gaseous AuCl(CO), name: carbonylchlorogold
functional: ωB97X-D3(BJ)
Au-Cl distance: 2.237 Å
Au-C distance: 1.906 Å
C-Au-Cl angle: 180 degrees

gaseous AuCl(N2)⁺, doublet, cation of: chloro(dinitrogen)gold
functional: ωB97X-D3(BJ)
Au-Cl distance: 2.211 Å
Au-N distance (center to ligand): 2.077 Å
Cl-Au-N angle: 180 degrees

gaseous AuCl(PEt3)
functional: PBE0-D3(BJ)
Au-Cl distance (centre to ligand): 2.266 Å
Au-P distance (centre to ligand): 2.227 Å
intrinsic atomic orbital charge on the central Au: 0.29 e
Bader charge on the central Au: 0.05 e

gaseous AuCl(C2Me2), C2Me2: 2-butyne
functional: PBE0-D3(BJ)
Au-Cl distance (centre to ligand): 2.239 Å
Au-C distance (centre to ligand): 2.127 Å
intrinsic atomic orbital charge on the central Au: 0.56 e
Bader charge on the central Au: 0.32 e